Computed values

At the GGA-PBEsol level, RbKLi2Se2 (P4mm) shows a static dielectric constant κ of 8.6. According to GGA-PBEsol, Mg5S3Te2 (I-4m2) has a static dielectric constant κ of 7.6.